DFT results

Co4Fe7Pd3 [P4/mmm] by DFT-r2SCAN -> N(E) within ~0.4 eV of EF 0.551 states/eV per atom, spin polarization near EF -55.64 %, largest local spin magnetic moment μ_spin 3.331 μ_B
Mo3Se8Ti [Pmm2] by GFN1-xTB (tight binding) -> N(E) within ~0.4 eV of EF 0.455 states/eV per atom